Computed values

- α-cristobalite SiO2(101) with 4.9 single silanols per nm², band of the O-H stretch of OH bonded to Si (the higher in wavenumber of 2 such; one mode per cell) at the reacting site after the step O-HfCl3* + Me2NNH2 → O-HfCl2(NHNMe2)* + HCl (earlier: HfCl4 binds at O-H and loses Cl as HCl), 1.6 nm² cell: PBEsol (remark: the product may have lower forms) mean length of the stretching bonds 0.970 Å